Computed values

formula & symmetry & functional & remark & result \\
\hline
Cd$_{24}$Be$_{7}$GaSe$_{32}$ & P$\bar{4}$3m & r2SCAN+rVV10 & the magnetic order is undecided & highest magnetic moment on any atom 0.06 μB; saturation magnetization 0.00 T; absolute DOS spin polarization at E$_{F}$ 23 % \\
Cu$_{3}$PdO$_{6}$ & P2/m & r2SCAN & the magnetic order is undecided & highest magnetic moment on any atom 0.76 μB; saturation magnetization 0.28 T; absolute DOS spin polarization at E$_{F}$ 39 % \\
U$_{3}$Co$_{2}$Ni$_{4}$ & P$\bar{1}$ & r2SCAN & the magnetic order is undecided & highest magnetic moment on any atom 1.83 μB; saturation magnetization 0.42 T; absolute DOS spin polarization at E$_{F}$ 47 % \\
LaCo$_{2}$ & P6/mmm & r2SCAN & - & highest magnetic moment on any atom 1.71 μB; saturation magnetization 0.00 T; absolute DOS spin polarization at E$_{F}$ 0.00 %; FM stabilisation energy against the most favourable competing order -58 meV per magnetic atom \\
Ag16Sn7MoSe16S8 & Pm & r2SCAN+rVV10 & the magnetic order is undecided & highest magnetic moment on any atom 1.11 μB; saturation magnetization 0.02 T; FM stabilisation energy against the most favourable competing order 0.0 meV per magnetic atom \\
V$_{12}$PtGe$_{3}$ & Pmmm & r2SCAN & the magnetic order is undecided & highest magnetic moment on any atom 0.39 μB; saturation magnetization 0.00 T; absolute DOS spin polarization at E$_{F}$ 0.00 %; FM stabilisation energy against the most favourable competing order -1 meV per magnetic atom \\
Ba$_{3}$Cr$_{2}$S$_{6}$ & R$\bar{3}$c & HSE06 & - & highest magnetic moment on any atom 2.89 μB; saturation magnetization 0.00 T; FM stabilisation energy against the most favourable competing order -14 meV per magnetic atom \\
CuF & Fm$\bar{3}$m & r2SCAN & the magnetic order is undecided & highest magnetic moment on any atom 0.06 μB; saturation magnetization 0.03 T; absolute DOS spin polarization at E$_{F}$ 85 %; FM stabilisation energy against the most favourable competing order 1.4 meV per magnetic atom \\
Rb$_{16}$Hg$_{7}$CrF$_{32}$ & P4/mmm & r2SCAN0 & the magnetic order is undecided & highest magnetic moment on any atom 2.45 μB; saturation magnetization 0.04 T \\
Ti$_{5}$MnCo$_{6}$ & Immm & r2SCAN & - & highest magnetic moment on any atom 3.59 μB; saturation magnetization 0.64 T; absolute DOS spin polarization at E$_{F}$ 63 %; FM stabilisation energy against the most favourable competing order 35 meV per magnetic atom \\
FeB-type LaSi & - & r2SCAN & - & highest magnetic moment on any atom 0.08 μB; saturation magnetization 0.00 T; absolute DOS spin polarization at E$_{F}$ 0.00 %; FM stabilisation energy against the most favourable competing order -7 meV per magnetic atom \\
TiNb$_{4}$In & Cm & r2SCAN & - & highest magnetic moment on any atom 0.88 μB; saturation magnetization 0.00 T; absolute DOS spin polarization at E$_{F}$ 0.00 %; FM stabilisation energy against the most favourable competing order -12 meV per magnetic atom \\
AuSc$_{7}$Mo$_{12}$O$_{48}$ & P1 & r2SCAN & the magnetic order is undecided & highest magnetic moment on any atom 0.90 μB; saturation magnetization 0.02 T; FM stabilisation energy against the most favourable competing order 0.0 meV per magnetic atom \\
YMn₄Al₈ & I4/mmm, no. 139 & r2SCAN & - & highest magnetic moment on any atom 2.74 μB; saturation magnetization 0.00 T; absolute DOS spin polarization at E$_{F}$ 0.00 %; FM stabilisation energy against the most favourable competing order -20 meV per magnetic atom \\
GaCrTeO$_{6}$ & P4$_{2}$nm & r2SCAN+rVV10 & - & highest magnetic moment on any atom 2.39 μB; saturation magnetization 0.00 T; FM stabilisation energy against the most favourable competing order -2 meV per magnetic atom \\
RuNbO$_{4}$ & I4$_{1}$md & r2SCAN+rVV10 & - & highest magnetic moment on any atom 0.59 μB; saturation magnetization 0.18 T; absolute DOS spin polarization at E$_{F}$ 99 %; FM stabilisation energy against the most favourable competing order 4 meV per magnetic atom \\
FeRh$_{4}$Ge$_{2}$ & R$\bar{3}$m & r2SCAN & - & highest magnetic moment on any atom 3.33 μB; saturation magnetization 0.50 T; absolute DOS spin polarization at E$_{F}$ 12 %; FM stabilisation energy against the most favourable competing order 9 meV per magnetic atom \\
CrSeBr & Pmmn & r2SCAN+rVV10 & the magnetic order is undecided & highest magnetic moment on any atom 2.91 μB; saturation magnetization 0.49 T; FM stabilisation energy against the most favourable competing order 0.0 meV per magnetic atom \\
ZrNi$_{4}$As$_{2}$ & P4$_{2}$/mnm & r2SCAN+rVV10 & the magnetic order is undecided & highest magnetic moment on any atom 0.12 μB; saturation magnetization 0.07 T; absolute DOS spin polarization at E$_{F}$ 9 %; FM stabilisation energy against the most favourable competing order 1 meV per magnetic atom \\
Zr$_{3}$V(P$_{2}$O$_{7}$)$_{4}$ & P1 & r2SCAN & the magnetic order is undecided & highest magnetic moment on any atom 0.79 μB; saturation magnetization 0.02 T; FM stabilisation energy against the most favourable competing order 0.0 meV per magnetic atom \\
Ag8Al7NbO16 & P-3m1 & r2SCAN & the magnetic order is undecided & highest magnetic moment on any atom 0.45 μB; saturation magnetization 0.04 T; absolute DOS spin polarization at E$_{F}$ 49 %; FM stabilisation energy against the most favourable competing order -5 meV per magnetic atom \\
spinel AlV$_{2}$O$_{4}$ & Fd$\bar{3}$m & r2SCAN & - & highest magnetic moment on any atom 1.77 μB; saturation magnetization 0.00 T; absolute DOS spin polarization at E$_{F}$ 0.00 %; FM stabilisation energy against the most favourable competing order -218 meV per magnetic atom \\
Sr$_{4}$Ca$_{11}$VO$_{16}$ & I4/mmm & r2SCAN & the magnetic order is undecided & highest magnetic moment on any atom 2.34 μB; saturation magnetization 0.08 T; FM stabilisation energy against the most favourable competing order 0.0 meV per magnetic atom \\
NbTe$_{2}$ & R3m & r2SCAN+rVV10 & the magnetic order is undecided & highest magnetic moment on any atom 0.61 μB; saturation magnetization 0.12 T; absolute DOS spin polarization at E$_{F}$ 52 %; FM stabilisation energy against the most favourable competing order 1 meV per magnetic atom \\
ZrCuAl & Imma & r2SCAN & - & highest magnetic moment on any atom 0.61 μB; saturation magnetization 0.25 T; absolute DOS spin polarization at E$_{F}$ 2 %; FM stabilisation energy against the most favourable competing order 28 meV per magnetic atom \\
MoZn$_{6}$ & Fm$\bar{3}$m & r2SCAN & - & highest magnetic moment on any atom 0.15 μB; saturation magnetization 0.02 T; absolute DOS spin polarization at E$_{F}$ 72 %; FM stabilisation energy against the most favourable competing order 4 meV per magnetic atom \\
Sr3CdV12O32 & C2/m & r2SCAN+U & the magnetic order is undecided & highest magnetic moment on any atom 0.77 μB; saturation magnetization 0.07 T; FM stabilisation energy against the most favourable competing order 0.0 meV per magnetic atom \\
Rb$_{18}$La$_{5}$TiSb$_{12}$O$_{36}$ & Cm & HSE06 & the magnetic order is undecided & highest magnetic moment on any atom 0.07 μB; saturation magnetization 0.01 T \\
SrV$_{3}$O$_{7}$ & Pmmn & r2SCAN+U & - & highest magnetic moment on any atom 0.71 μB; saturation magnetization 0.00 T; FM stabilisation energy against the most favourable competing order -3 meV per magnetic atom \\
CuNbO3F & P-1 & r2SCANh & - & highest magnetic moment on any atom 0.74 μB; saturation magnetization 0.00 T; FM stabilisation energy against the most favourable competing order -1 meV per magnetic atom \\
Gd$_{2}$NiRu$_{3}$ & R$\bar{3}$m & r2SCAN & - & highest magnetic moment on any atom 7.16 μB; saturation magnetization 1.53 T; absolute DOS spin polarization at E$_{F}$ 17 %; FM stabilisation energy against the most favourable competing order 22 meV per magnetic atom \\
AgMnBr4 & P21/c & r2SCAN+rVV10 & - & highest magnetic moment on any atom 3.82 μB; saturation magnetization 0.00 T; FM stabilisation energy against the most favourable competing order -8 meV per magnetic atom \\